Task: estimate the ωB97X-D3(BJ) result for gaseous PEt3⁺ (doublet, cation of: triethylphosphine).
Answer: centre-to-ligand P–C distance 1.798 Å, smallest C–P–C bond angle 112 degrees and widest angle at phosphorus between two P–C bonds 113 degrees

Task: estimate the PBE0-D3(BJ) result for gaseous PMe2(SiMe3).
Answer: r(P-C) between the central atom and the ligand 1.851 Å, r(P-Si) between the central atom and the ligand 2.259 Å, intrinsic atomic orbital charge on the central P 0.22 e and Bader charge of the central P atom 0.39 e

Task: estimate the ωB97X-D3(BJ) result for gaseous PMe3⁺ (doublet, cation of: trimethylphosphine).
Answer: centre-to-ligand P–C distance 1.788 Å and carbon–phosphorus–carbon angle 113 degrees

Task: estimate the ωB97X-D3(BJ) result for gaseous P(vinyl)2⁻ (singlet, anion of: divinylphosphorus).
Answer: centre-to-ligand P–C distance 1.792 Å and carbon–phosphorus–carbon angle 99 degrees